{"formula": "TiNi5", "sg": "Cmmm", "xc": "GGA-PBEsol", "ΘD (elastic) [K]": 496.9}
{"formula": "V2Nb3N5", "sg": "P-6m2", "xc": "WC", "average DOS within approximately ±0.2 eV of the Fermi level [states/eV per atom]": 0.163}
{"formula": "kesterite AgCuZnSnSe4", "xc": "r²SCAN", "formation enthalpy [eV atom⁻¹]": -0.45}
{"formula": "Fr2NaBiH2F4", "sg": "I4/mmm", "xc": "r²SCAN", "static dielectric constant κ": 10.8}
{"formula": "LiLaNCl", "sg": "R3m", "xc": "r²SCAN", "theoretical VBM–CBM gap [eV]": 2.47}
{"formula": "Zr2Si3C5", "sg": "I-4m2", "xc": "rev-vdW-DF2", "average DOS within approximately ±0.2 eV of the Fermi level [states/eV per atom]": 0.107}
{"formula": "LaIrZn", "sg": "P-6m2", "xc": "SOGGA", "average DOS within approximately ±0.2 eV of the Fermi level [states/eV per atom]": 0.466, "⟨vF⟩ [10⁵ m/s]": 4.252, "C11 [GPa]": 152.2, "C12 [GPa]": 151.8, "C13 [GPa]": 70.06, "C33 [GPa]": 108.1}
{"formula": "CrNi3Zn2", "sg": "P4/mmm", "xc": "HSE", "C33 [GPa]": 245.5, "C44 [GPa]": 114.6, "isotropic Poisson ratio (VRH)": 0.314, "aggregate compressional wave velocity VP [km s⁻¹]": 5.747, "transverse sound velocity vt of the polycrystalline aggregate [km s⁻¹]": 2.995, "ΘD (elastic) [K]": 443.7}
{"formula": "B3N2As", "sg": "I-4m2", "case": "-2.4% uniaxial strain along [001]", "xc": "DSH", "theoretical VBM–CBM gap [eV]": 1.84}
{"formula": "BaLaAgS3", "sg": "Cmcm", "case": "-1.5% strain applied along the [001] axis", "xc": "r2SCAN+SOC", "volume per atom [Å³/atom]": 26.2}
{"formula": "ordered In0.4Al0.6As0.4Sb0.6", "sg": "R3m", "xc": "DFT-LDA", "volume per atom [Å³/atom]": 28.0}
{"formula": "PdRuF6", "sg": "R-3", "xc": "SevenNet-0 (machine-learned potential)", "lowest optical-branch frequency at the BZ center (negative for an imaginary mode) [1/cm]": 109.8}
{"formula": "CaPbScIn", "sg": "F-43m", "xc": "optB88-vdW", "formation enthalpy [eV atom⁻¹]": -0.37}
{"formula": "Y3PdHg2", "sg": "P-3m1", "xc": "HSE", "theoretical VBM–CBM gap [eV]": 0.00}
{"formula": "WPtAgAl", "sg": "F-43m", "xc": "BLYP", "formation enthalpy [eV atom⁻¹]": 0.22}
{"formula": "La4Rh4AgAu", "sg": "C2/m", "xc": "HISS", "average DOS within approximately ±0.4 eV of the Fermi level [states/eV per atom]": 0.428, "enthalpy of mixing ΔH_mix from the Cmmm end members La2Rh2Au and La2Rh2Ag [meV atom⁻¹]": 1.485}
{"formula": "ordered Na0.5Li0.5SrCl3", "sg": "R3", "xc": "PET-OMAD-S (machine-learned potential)", "C44 [GPa]": 11.42, "isotropic Poisson ratio (VRH)": 0.310, "aggregate compressional wave velocity VP [km s⁻¹]": 3.530, "transverse sound velocity vt of the polycrystalline aggregate [km s⁻¹]": 1.853, "ΘD (elastic) [K]": 208.2}
{"formula": "Cu3GeN", "sg": "Pm-3m", "xc": "MS2", "formation enthalpy [eV atom⁻¹]": 0.42}
{"formula": "MgZn5S4Te2", "sg": "Cm", "xc": "r²SCAN", "volume per atom [Å³/atom]": 22.9}
{"formula": "SnGe4O9", "sg": "C2", "xc": "MACE-MPA-0 (machine-learned potential)", "remark": "without LO-TO splitting", "highest-frequency Γ mode without LO–TO splitting [1/cm]": 861}
{"formula": "Pb4ZnS4Se", "sg": "R3m", "xc": "GGA-PBEsol", "lowest optical-branch frequency at the BZ center (negative for an imaginary mode) [1/cm]": 26.00}
{"formula": "YScIn2N4", "sg": "C2/m", "xc": "HSE", "theoretical VBM–CBM gap [eV]": 2.97}
{"formula": "ordered Cd0.25Zn0.75S0.75Te0.25", "sg": "P3m1", "case": "+1.5% uniaxial deformation along [1-100], cell otherwise fixed", "xc": "GGA-PBEsol", "remark": "doubtful: the gap is so narrow that the bands may be crossed or inverted", "theoretical VBM–CBM gap [eV]": 0.14}
{"formula": "spinel zinc gallate", "sg": "Fd-3m", "case": "+3% uniaxial deformation along [110], cell otherwise fixed", "xc": "HSE", "theoretical VBM–CBM gap [eV]": 4.08}
{"formula": "beta-lead dioxide", "sg": "P42/mnm", "case": "+1.5% uniaxial deformation along [100], cell otherwise fixed", "xc": "GGA-PBEsol", "lowest optical-branch frequency at the BZ center (negative for an imaginary mode) [1/cm]": 34.64}
{"formula": "ordered Mo0.25W0.75", "sg": "Immm", "case": "(010)-plane biaxial strain: -1%", "xc": "HSEsol", "average DOS within approximately ±0.2 eV of the Fermi level [states/eV per atom]": 0.347, "⟨vF⟩ [10⁵ m/s]": 8.876, "strain energy Es [meV atom⁻¹]": 5.812, "mean biaxial stress (tension positive) [GPa]": -6.197}
{"formula": "Zr2PdSb3", "sg": "P-4m2", "case": "(001)-plane biaxial strain: +1.5%", "xc": "LDA+SOC", "theoretical VBM–CBM gap [eV]": 0.00}
{"formula": "K3Cl2Br", "sg": "P-3m1", "xc": "r²SCAN", "theoretical VBM–CBM gap [eV]": 5.24}
{"formula": "Ra2ZnSeO6", "sg": "Fm-3m", "xc": "AM05+U", "lowest optical-branch frequency at the BZ center (negative for an imaginary mode) [1/cm]": 56.77}
{"formula": "Nb3V2Cr", "sg": "Cmmm", "case": "(001)-plane biaxial strain: +2.4%", "xc": "GGA-PBEsol", "average DOS within approximately ±0.2 eV of the Fermi level [states/eV per atom]": 1.464, "strain energy Es [meV atom⁻¹]": 12.95, "mean biaxial stress (tension positive) [GPa]": 5.455}
{"formula": "Ni3PdSi8", "sg": "Pm-3m", "xc": "r²SCAN", "theoretical density [g cm⁻³]": 5.088, "mean nearest-neighbour (NN) spacing [Å]": 2.361, "unit-cell edge length a [Å]": 5.491, "avg. distance from Ni to its 8 NNs [Å]": 2.352, "avg. distance from Pd to its 8 NNs [Å]": 2.457}
{"formula": "Ti3Au2NiGaAl2", "sg": "Amm2", "xc": "BLYP", "average DOS within approximately ±0.2 eV of the Fermi level [states/eV per atom]": 0.798}